According to DFT (r2SCAN), BaMgCu2Si2 in P-3m1 has a ΔE_f of -0.29 eV/atom.
According to GAM, alpha-Ge3N4 (remark: doubtful: it includes the strain energy of another functional's geometry) has a ΔE_f of 0.08 eV/atom. In the lab, Ge3N4 (phase not stated) shows a formation enthalpy of -61.9 kJ/mol (298 K).
According to DFT-PBEsol, the (110) surface of BaAu2Al3 in C2/m (8.4 Å film) has an electronic density of states near the Fermi level (within about 0.2 eV) of 0.517 states/eV per atom.
According to hybrid DFT (HSE06), neutral antisite P on the Al sublattice (site 2 of 4) in ordered AlP0.25As0.75 in #31 (32-atom supercell) has a calculated largest energy gap near the Fermi level of 0.686 eV and a calculated E_gap (HOMO-LUMO) of 0.329 eV.